Calculated properties

* bare Ru(0001), reaction MoO2Cl2 → MoOCl2* + O* at a full inhibitor layer of bis(dimethylamino)dimethylsilane (bound by SiMe2(NMe2)2 → SiC6H17N2* + ½ H2; 1.9 per nm²), 1.57 nm² cell: r2SCAN+rVV10 (remark: the inhibitors move aside, over an unknown barrier) transition-state Bader charge of the reacting Ru atom 0.19 e, transition-state Bader charge of the reacting Mo atom 1.70 e, transition-state Bader charge of the reacting O atom -0.98 e